{"formula": "diffusion of boron in bulk ruthenium", "xc": "DFT (PBEsol)", "remark": "the same calculation in r2SCAN missed its lab check", "E_mig (interstitial B) [eV]": 1.81}
{"formula": "B interfacial diffusion along the coincidence boundary between Ir(111) and 3C-SiC(111) terminated by Si", "case": "4:3 coincidence cell, rotation angle 30°, SiC strained by 1.9% and 1.9%", "xc": "r2SCAN meta-GGA", "remark": "this method missed its lab check; an idealized interface", "activation energy for migration of interstitial B along [-101] [eV]": 2.16, "activation energy for migration of interstitial B along [1-21] [eV]": 2.16}